{"formula": "HfV₂IrO₈", "sg": "C2/m, monoclinic", "xc": "RPBE", "remark": "doubtful: it includes the strain energy of another functional's geometry", "formation energy [eV/atom]": -2.04}